Crystal  Case  Functional  Remark  Result
O vacancy with added N near the amorphous HfO2/amorphous InGaZn4O7 interface  0.2 Å into the a-HfO2 from interface 1  HSE06  one site in one model; the defect moves or rebonds away from this site; a lower structure may be missing; not checked against measurements  binding energy (positive if bound) relative to a free N atom (Fermi level at the CBM of amorphous InGaZn4O7) 1.84 eV
an O vacancy with added N near the interface of amorphous Al2O3 on bixbyite In2O3(001)  5.2 Å into the amorphous Al2O3 from interface 1  r2SCAN  one site in one model; a nearby site is lower; a lower state of another sort isn't counted; a lower structure may be missing; includes a wider rearrangement of the stack; not checked against measurements  binding energy (positive if bound) relative to a free N atom (charge +2 before and after) 5.40 eV; binding energy (positive if bound) relative to a free N atom (Fermi level at mid-gap of bixbyite In2O3) 6.00 eV
O vacancy with added N near the amorphous Al2O3/amorphous InGaZnO4 interface  2.4 Å into the a-InGaZnO4 from interface 1  r2SCAN  one site in one model; not checked against measurements  binding energy (positive if bound) relative to a free N atom (charge 0 before and after) 4.29 eV